At the an optimally tuned hybrid (PBE-based) level, Li3SbS4 (Pmn21) shows a tuned share of exact exchange at short range of 34.7 % and a spread of the Wannier function that it's tuned on of 3.51 Å². At the HSE06, on the structure from r2SCAN+U level, YCrO4 (I41/a) shows an electronic permittivity of 4.63. According to r2SCAN meta-GGA, Cs2Pt3Se4 (Fmmm) has a shear modulus of 9 GPa and a Young's modulus of 24 GPa. According to r2SCAN+rVV10, Cu1 In1 Mn1 Se3 (Cm, no. 8) has a largest atomic moment of 4.21 μB, a magnetisation of 0.00 T and a lead of parallel spins over the best other order of -43 meV per magnetic atom. At the r2SCAN meta-GGA level, Ba1 Pd1 S2 (Cmcm, no. 63) shows a lattice thermal conductivity in its best direction at 300 K by the Boltzmann equation in r2SCAN of 2.32 W/(m K) and a rise in the lattice thermal conductivity in r2SCAN at 300 K with one isotope of each element of 1.0 %. At the r2SCAN+U level, CaMn4O8 (P-1) shows a largest atomic moment of 3.29 μB, a magnetisation of 0.00 T and a lead of parallel spins over the best other order of -25 meV per magnetic atom. At the r2SCAN meta-GGA level, Ir1 O4 Pt1 (Cmmm, no. 65) shows a density of 11.56 g/cm³, an energy above competing phases of 29 meV/atom, a cohesive energy of 4.79 eV/atom and a states at Fermi level of 0.32 per eV per atom. According to r2SCAN meta-GGA, yttrium nickel borocarbide (I4/mmm, no. 139) has a shear modulus of 82 GPa and a Young's modulus of 215 GPa. According to HSE06 hybrid DFT, O10 Sr4 Ti3 (I4/mmm, no. 139) (temperature: 300) has a lattice thermal conductivity in its best direction at 300 K by the Boltzmann equation in HSE06 of 4.71 W/(m K), a mean lattice thermal conductivity with one isotope of each element at 300 K by the Boltzmann equation in HSE06 of 3.81 W/(m K), a share of the heat-carrying phonons' scattering that is by four-phonon collisions at 300 K by the Boltzmann equation in HSE06 of 18.0 %, a free path beyond which half of the heat is carried at 300 K by the Boltzmann equation in HSE06 of 1.8 nm, a lattice thermal conductivity along a at 300 K by the Boltzmann equation in HSE06 of 4.71 W/(m K) and a lattice thermal conductivity along b at 300 K by the Boltzmann equation in HSE06 of 4.71 W/(m K). According to r2SCAN meta-GGA, Na2AlRhO4 (C2/m) has a magnetic moment of 0.0 μB/atom. At the r2SCAN meta-GGA level, the (101) surface of LaCu2Ga5 (Immm) shows a surface energy of 0.9 J/m2. At the r2SCAN+U level, Mn1 O6 Pd3 (P2/m, no. 10) (temperature: 300) shows a share of the heat-carrying phonons' scattering that is by four-phonon collisions at 300 K by the Boltzmann equation in r2SCAN+U of 3.4 % and a free path beyond which half of the heat is carried at 300 K by the Boltzmann equation in r2SCAN+U of 60.2 nm. According to r2SCAN meta-GGA, a (201) slab of O7 Sn2 Zn3 (Cmc21, no. 36) (remark: may be polar) has a surface energy of 1.5 J/m2. At the r2SCAN meta-GGA level, Ga2 In3 Sr3 (Cmcm, no. 63) shows a volume of 29 Å³/atom. At the r2SCAN meta-GGA level, the (100) surface of TiW5 (Cmmm) shows a surface energy of 3.3 J/m2. At the the Boltzmann equation for a metal (r2SCAN, scaled by Ziman's formula, with PBEsol's spin-orbit correction) level, Ir1 O3 Sr2 (Immm, no. 71) shows a phonon-limited resistivity at 77 K by Ziman's formula in r2SCAN, with any correction for spin-orbit coupling of 1.49 μΩ cm. According to r2SCAN meta-GGA, a (3-2-12) slab of Cu6 Li1 (R-3, no. 148) has a work function of 4.1 eV. According to r2SCAN+rVV10, rutile GeO2 (P42/mnm) has a lattice thermal conductivity in its best direction at 300 K by the Boltzmann equation in r2SCAN of 65.06 W/(m K). At the r2SCAN+D4 level, I2 Lu2 Si1 (R-3m, no. 166) shows a density of 6.78 g/cm³ and an energy above competing phases of -29 meV/atom. At the HSE06+D3 level, smirnite (Bi2O2(TeO3)) shows a formation energy of -1.2 eV/atom. At the Boltzmann equation in PET-MAD, on a structure that the potential relaxed and DFT didn't level, Cu2Ga2Te3Se (C2) (temperature: 300) shows a mean lattice thermal conductivity at 300 K by the Boltzmann equation in a learned potential of 9.37 W/(m K), a lattice thermal conductivity in its best direction at 300 K by the Boltzmann equation in a learned potential of 10.07 W/(m K), a lattice thermal conductivity in its worst direction at 300 K by the Boltzmann equation in a learned potential of 8.99 W/(m K), a ratio of the best direction's lattice thermal conductivity to the worst's at 300 K by the Boltzmann equation in a learned potential of 1.12, a mean lattice thermal conductivity with one isotope of each element at 300 K by the Boltzmann equation in a learned potential of 9.54 W/(m K) and a share of the lattice thermal conductivity that is tunnelling between modes at 300 K by the Boltzmann equation in a learned potential of 0.76 %. At the r2SCAN, harmonic level, Ba5 I4 Si1 (I4/m, no. 87) shows a lowest optical phonon at Γ (negative if imaginary) by r2SCAN of 38 cm⁻¹, a highest phonon at Γ without the LO shift by r2SCAN of 213 cm⁻¹, a lowest phonon among the waves that double the cell (negative if imaginary) by r2SCAN of 19 cm⁻¹, a most imaginary phonon (negative, or 0 if there is none) by r2SCAN of 0 cm⁻¹, a top of the phonon spectrum by r2SCAN of 214 cm⁻¹ and a mean phonon frequency by r2SCAN of 83 cm⁻¹. According to r2SCAN meta-GGA, a (112) slab of Co1 Ru6 Si1 (P4/mmm, no. 123) has a surface energy of 2.1 J/m2. At the r2SCAN+rVV10 level, Ba3 Bi2 Nb1 O9 (C2/m, no. 12) shows a volume of 16 Å³/atom.